Ru impurity in the coherent twin boundary (Σ3 [1-10](111) symmetric tilt) of FCC Rh, substituting for Rh, 1.33 solute atoms per nm² / r²SCAN (remark: the solute's site lies off the boundary plane) / shortest Ru-Rh distance: 2.67 Å / Bader charge of the Ru solute: 0.23 e / expansion normal to the boundary, relative to the clean one: 0.00 Å